* tetragonal La2Co3NiSi4 in P-4m2: r2SCAN quadrupole coupling size (Ni) 7.75 MHz, highest NQR line (Ni) 3.90 MHz
* BiZn2ScO6 in R3: r2SCAN quadrupole coupling size (Sc) 4.26 MHz, highest NQR line (Sc) 0.913 MHz
* orthorhombic Y4Ti2Nb2O15 in Imm2: r2SCAN quadrupole coupling size (Nb) 37.0 MHz, highest NQR line (Nb) 5.74 MHz
* rhombohedral TiV2C2 in R-3m: r2SCAN quadrupole coupling size (V) 1.73 MHz, highest NQR line (V) 0.371 MHz, field gradient Vzz (C) 0.16 ×10²¹ V/m², field gradient's asymmetry (C) 0.00
* monoclinic Ba2Mg3Ga2 in C2/m: r2SCAN quadrupole coupling size (Ga) 15.7 MHz, highest NQR line (Ga) 7.87 MHz
* cubic BaOsO3 in Pm-3m: r2SCAN quadrupole coupling size (O) 7.46 MHz, highest NQR line (O) 2.24 MHz
* Tl2SnCl2F4 in C2/m: r²SCAN+rVV10 quadrupole coupling size (Cl) 28.0 MHz, highest NQR line (Cl) 14.1 MHz, field gradient Vzz (F) 12.0 ×10²¹ V/m², field gradient's asymmetry (F) 0.13
* triclinic NaGd(SeO4)2 in P-1: r2SCAN quadrupole coupling size (Gd) 466 MHz, highest NQR line (Gd) 249 MHz